compound & symmetry & case & functional & cohesive energy per atom [eV atom⁻¹] & experiment \\
\hline
Hf$_{3}$Ge$_{2}$ & P4/mbm, #127 & - & r2SCAN & 6.13 & - \\
TaCl4 & C2/m & on the r2SCAN+rVV10 structure & diffusion Monte Carlo & 4.16 & - \\
MgB$_{4}$ & Pnma, #62 & r²SCAN-relaxed geometry & AFQMC & 5.25 & - \\
Zn$_{3}$As$_{2}$ & P4$_{2}$/nmc, #137 & - & r2SCAN+rVV10 & 2.43 & - \\
Ag$_{7}$AsS$_{6}$ & P2$_{1}$3, #198 & - & r2SCAN+rVV10 & 3.26 & - \\
2H-MoSe2 & P63/mmc & - & r2SCAN+rVV10 & 4.56 & cohesive energy 4.55 eV per atom (heats of formation) \\
AgTlCs$_{2}$Br$_{6}$ & Fm$\bar{3}$m, #225 & - & r2SCAN & 2.64 & - \\
half-Heusler TiPtSn & F-43m & - & r2SCAN & 5.48 & - \\
tetragonal Na$_{3}$PS$_{4}$ & - & - & r2SCAN & 3.36 & - \\
L12-ordered PtFe$_{3}$ & - & r²SCAN-relaxed geometry & RPA & 4.80 & - \\
alpha-Cd$_{3}$As$_{2}$ & I4$_{1}$/acd, #142 & - & r2SCAN & 1.97 & - \\
B2 RhSc & - & - & r2SCAN & 5.80 & - \\